Calculated properties

cubic Be2CuNi (Fm-3m, cubic)
functional: DFT (PBE)
V/N: 9.3 A^3/atom

monoclinic ordered HgI0.5Br1.5 (P21, monoclinic)
functional: r2SCAN+rVV10
calculated density: 6.35 g/cm^3
atomisation energy per atom: 1.72 eV per atom

monoclinic Ca2FeO6Sb (P21/m, monoclinic)
functional: r2SCAN+U
calculated density: 5.01 g/cm^3
decomposition energy (negative if stable): 19 meV/atom

orthorhombic IrRe (Pmma, orthorhombic)
functional: DFT (PBE)
calculated density: 21.58 g/cm^3
decomposition energy (negative if stable): -109 meV/atom
atomisation energy per atom: 7.88 eV per atom
density of states at the Fermi level: 0.52 per eV per atom

Cs2PdF6 (Fm-3m)
functional: DFT (PBE)
calculated density: 4.08 g/cm^3
decomposition energy (negative if stable): -113 meV/atom
atomisation energy per atom: 3.50 eV per atom

rhombohedral F6NaSb (R-3, rhombohedral)
functional: r2SCAN meta-GGA
modulus of rigidity (G): 9 GPa
tensile modulus: 21 GPa

rhombohedral InIrS3 (R-3, rhombohedral), no spin
functional: r2SCAN meta-GGA
E_f: -0.59 eV per atom

rhombohedral IrO3 (R-3c, rhombohedral)
functional: r2SCAN meta-GGA
E_f: -0.61 eV per atom

KAgF2 (P4/mmm)
functional: r2SCAN+rVV10
calculated density: 4.39 g/cm^3
atomisation energy per atom: 3.50 eV per atom

Cs2Pt (Pnma)
functional: r2SCAN+rVV10
bulk modulus: 17 GPa

trigonal CuLiRh2Te4 (P-3m1, trigonal)
functional: r2SCAN meta-GGA
bulk modulus: 64 GPa

triclinic Fe5Li2S8 (P1, triclinic)
functional: r2SCAN meta-GGA
magnetization M: 0.27 μB per atom